{"compound": "BaAuZn₂Ge", "space_group": "I4mm", "system": "neutral vacancy on the Zn sublattice, 25-atom cell", "method": "HSE", "electronic DOS in a window of about ±0.4 eV centered on the Fermi energy [states/eV per atom]": 0.304}
{"compound": "B1 HfN", "system": "Ni replacing Hf, 1 in 16", "method": "GGA-PBEsol", "electronic DOS in a window of about ±0.4 eV centered on the Fermi energy [states/eV per atom]": 0.287}
{"compound": "Mn₁₅VB₁₆", "space_group": "P1", "method": "r²SCAN+rVV10", "electronic DOS in a window of about ±0.4 eV centered on the Fermi energy [states/eV per atom]": 0.379, "DOS spin polarization near EF [%]": 10.61, "maximum spin magnetic moment on a single atom [Bohr magnetons]": 2.371}
{"compound": "ordered HfSe₁.₇₅Te₀.₂₅", "space_group": "P3m1", "system": "P replacing Se (site 4 of 7), 1 in 21", "method": "r²SCAN+D3(BJ)", "remark": "doubtful: the average over energy may be far from the value at the Fermi level itself, and can even change the other way", "electronic DOS in a window of about ±0.4 eV centered on the Fermi energy [states/eV per atom]": 0.152}
{"compound": "La2Rh4AgAs3", "space_group": "C222", "system": "Cu substituting for Rh (site 2 of 3), 1 in 12", "method": "optB88-vdW", "electronic DOS in a window of about ±0.4 eV centered on the Fermi energy [states/eV per atom]": 0.569}
{"compound": "PdPtSn", "space_group": "P-62m", "system": "Bi replacing Sn (next to 6 Pd and 3 Pt), 1 in 9", "method": "HSE12s", "electronic DOS in a window of about ±0.4 eV centered on the Fermi energy [states/eV per atom]": 0.194}
{"compound": "Hf₂Ta₃WSn₂", "space_group": "Pm", "method": "GGA-PBEsol", "electronic DOS in a window of about ±0.4 eV centered on the Fermi energy [states/eV per atom]": 0.706, "energy relative to the composition-weighted average of HfW₂Sn and HfTa₂Sn in their P21/m forms [meV atom⁻¹]": -28.65}
{"compound": "Mg₅PdIn", "space_group": "P4/mmm", "method": "HSE", "electronic DOS in a window of about ±0.4 eV centered on the Fermi energy [states/eV per atom]": 0.305}
{"compound": "Mo4ReS5Se5", "space_group": "P1", "system": "As substituting for Se (site 4 of 5), 1 in 10", "method": "HSE06+D3(BJ)", "remark": "doubtful: the cells may differ in a second way, such as a distortion that only some of them made, so their differences needn't come from the stated change", "electronic DOS in a window of about ±0.4 eV centered on the Fermi energy [states/eV per atom]": 0.021, "DOS spin polarization near EF [%]": 26.90, "total spin moment per cell [Bohr magnetons]": 1, "maximum spin magnetic moment on a single atom [Bohr magnetons]": 0.383}
{"compound": "TaNbCu2Al2", "space_group": "Amm2", "system": "neutral Cu vacancy (site 3 of 3), 36-atom cell", "method": "r²SCAN", "remark": "doubtful: the average over energy may be far from the value at the Fermi level itself, and can even change the other way", "electronic DOS in a window of about ±0.4 eV centered on the Fermi energy [states/eV per atom]": 0.657}
{"compound": "Co₂Al₅", "space_group": "P6₃/mmc", "method": "PBEsol+SOC", "electronic DOS in a window of about ±0.4 eV centered on the Fermi energy [states/eV per atom]": 0.286}
{"compound": "Sc3HfAl8", "space_group": "Cm", "system": "neutral Hf-on-Al antisite (site 2 of 4), 36-atom cell", "method": "MS-PBEl", "electronic DOS in a window of about ±0.4 eV centered on the Fermi energy [states/eV per atom]": 0.550}